Calculated properties

Q: What does PBEsol+DMFT at 600 K give for Na3Fe2N4 (Pnma) (double counting: following, kelvin: 600)?
A: The spectral weight on magnetic ions normalised to the total at the poorer edge of the DMFT energy gap, assigned 0 if there is no gap or a broad band sets it is 0.0 % and the mean long-time local moment on iron in dynamical mean-field theory is 0.5 μ_B.

Task: estimate the r2SCAN+rVV10 result for orthorhombic Ba2 Cu2 Se4 Zn1 (Fddd, #70).
Answer: calculated VBM–CBM gap 0.85 eV

Task: estimate the PBE result for PbBiO2Cl (Cmcm).
Answer: crystallographic density Dx 7.81 g/cm3, formation energy ΔEcp relative to the most competing phases -55 meV/atom and cohesive energy 3.90 eV per atom
Experimentally, PbBiO2Cl (Cmcm) has a density of 8.16 g/cm³ (perite).

Q: What does PBE give for Hg3TeI4 (R3m)?
A: The formation energy is -0.22 eV per atom.

Task: estimate the r2SCAN+rVV10 result for rhombohedral Ge1 O6 Te1 Tl2 (R3, #146).
Answer: crystallographic density Dx 7.15 g/cm3, formation energy ΔEcp relative to the most competing phases -39 meV/atom and cohesive energy 4.15 eV per atom

Task: estimate the PBE result for orthorhombic Hf1 O3 Yb1 (Pnma, #62).
Answer: net magnetic moment μ 0.00 Bohr magnetons per atom

Task: estimate the r2SCAN result for orthorhombic Ca3 Hg1 N1 (Cmcm, #63).
Answer: maximum local magnetic moment 0.06 μ_B, magnetization 0.02 T and absolute value of the spin polarization at EF 13 %

Q: What does HSE06 give for orthorhombic Bi1 Br5 Sr4 (Immm, #71)?
A: The calculated minimum direct energy gap is 1.80 eV.

Task: estimate the r2SCAN result for tetragonal Ge2 Pd2 Sr1 (I4/mmm, #139).
Answer: volume per atom 19.9 Å³/atom

Q: What does r2SCAN+U, with Eu²⁺ and U = 5 eV give for monoclinic Be1 Eu2 H6 (C2, #5)?
A: The lowest empty 4f level in r2SCAN+U is 11.1 eV and the energy position of the topmost occupied 4f state from r²SCAN+U is 0.7 eV.

Q: What does r2SCAN give for Zr3Rh (Cmcm)?
A: The calculated VBM–CBM gap is 0.00 eV.
When Zr3Rh (phase not stated) is measured, the band gap is 0 eV (a metal, no gap).

Task: estimate the r2SCAN result for hexagonal Ru1 Ti3 Zn2 Zr3 (P-62m, #189).
Answer: net magnetic moment μ 0.43 Bohr magnetons per atom